Computed values

Sn3GeS4 (R3); r2SCANh; optical dielectric constant: 9.73; lowest zone-centre optical mode frequency: 36 1/cm; highest phonon frequency at Γ with the non-analytical term correction: 310 1/cm
Rb3KBa4Ti4Nb4O24 (Cm); r2SCAN; optical dielectric constant: 4.99; lowest zone-centre optical mode frequency: 100 1/cm; highest phonon frequency at Γ with the non-analytical term correction: 830 1/cm; average polar-mode frequency ⟨ω⟩: 247 1/cm
lithium indium telluride (LiInTe2) (Pmc21, no. 26); r2SCAN; optical dielectric constant: 6.39
iron(III) niobate (FeNbO4) (P-421m, no. 113); HSE06, on the structure from r2SCAN+U; optical dielectric constant: 5.72
KYSnS4 (P21); HSEsol; optical dielectric constant: 4.47; lowest zone-centre optical mode frequency: 52 1/cm; highest phonon frequency at Γ with the non-analytical term correction: 421 1/cm
TiV2O6 (C2/m); HSE06, on the structure from r2SCAN+U; optical dielectric constant: 5.34
dolomite-type barium titanium borate (R-3, no. 148); r2SCANh; optical dielectric constant: 3.62; lowest zone-centre optical mode frequency: 90 1/cm; highest phonon frequency at Γ with the non-analytical term correction: 1424 1/cm
strontium niobium oxynitride (SrNbO2N) (Ima2, no. 46); r2SCANh; optical dielectric constant: 7.33; lowest zone-centre optical mode frequency: -261 1/cm; highest phonon frequency at Γ with the non-analytical term correction: 1000 1/cm
silver niobate (AgNbO3) (R3c, no. 161); r2SCAN; optical dielectric constant: 6.18
Al5Tl4CsGe5O20 (P-4, no. 81); HSE06; optical dielectric constant: 2.66; lowest zone-centre optical mode frequency: 17 1/cm; highest phonon frequency at Γ with the non-analytical term correction: 974 1/cm
BiB2S4 (P4/nnc, no. 126); r2SCAN; optical dielectric constant: 7.14; lowest zone-centre optical mode frequency: 48 1/cm; highest phonon frequency at Γ with the non-analytical term correction: 799 1/cm; ω_min of the polar optical modes: 88 1/cm; birefringence Δn at zero frequency: 1.05
AgIn3Sb2Te2 (P-4m2); HSEsol; optical dielectric constant: 11.37; lowest zone-centre optical mode frequency: 35 1/cm; highest phonon frequency at Γ with the non-analytical term correction: 195 1/cm